Simulation summary

Calculations on Li2HgSiTe4 (I-4) (wavelength: 10600) with crystal optics for second-harmonic generation (r²SCAN+rVV10's bands, shifted to HSE06's gap) yield an optical anisotropy Δn (10600 nm) of 0.125 and a short-wavelength phase-matching limit of the SHG output of 761 nm.